First-principles data

Q: What does PBEsol (partly with r2SCAN force constants) + T-matrix and Boltzmann transport give for a Ta<sub>B</sub> center in BN in F-43m (neutral, 2 unpaired electrons, 1e20 defects/cm³) (remark: the same calculation in r2SCAN missed its lab check; leaves out scattering by the defect's spin or reorientation; rough, as a distortion around the defect is nearly unstable; the force constants are rough)?
A: The lattice thermal conductivity reduction at room temperature is 64 % and the defect-induced thermal resistivity at room temperature is 2.0 m K/kW.

Task: estimate the HSE06 (partly with r2SCAN force constants) + T-matrix and Boltzmann transport result for Au on Al's site in wurtzite AlN in P63mc (charge -2, no free-carrier scattering, 1e20 defects/cm³, averaged over directions) (remark: the same calculation in r2SCAN missed its lab check on dopants that give free carriers; the defect's scattering is probably a little low; may not be converged in the phonon mesh; from a small supercell, whose images affect the defect strongly).
Answer: lattice thermal conductivity reduction at room temperature 66 % and defect-induced thermal resistivity at room temperature 5.6 m K/kW

Q: What does HSE06 (partly with r2SCAN force constants) + T-matrix and Boltzmann transport give for Si on Ga's site in zinc-blende GaAs in F-43m (charge +1, no free-carrier scattering, 1e20 defects/cm³) (remark: the same calculation in r2SCAN missed its lab check on dopants that give free carriers; the defect's scattering is probably a little low)?
A: The lattice thermal conductivity reduction at room temperature is 19 % and the defect-induced thermal resistivity at room temperature is 4.9 m K/kW.

Task: estimate the r2SCAN + T-matrix and Boltzmann transport result for a Ti<sub>Si</sub> center in 4H-SiC (4H polytype, quasi-cubic (k) Si site, neutral, 1e20 defects/cm³, averaged over directions) (remark: this method missed its lab check).
Answer: lattice thermal conductivity reduction at room temperature 44 % and defect-induced thermal resistivity at room temperature 1.9 m K/kW